According to ωB97X-D3(BJ), a ligand-exchange intermediate for Sc(CH3)Br2(g) + Al(CH3)3(g) → Sc(CH3)2Br(g) + Al(CH3)2Br(g) (singlet state, old and new bonds both present) has a Al-Br distance (bond that the reaction forms) of 2.51 Å and a Al-Br Mayer bond order (bond that the reaction forms) of 0.47.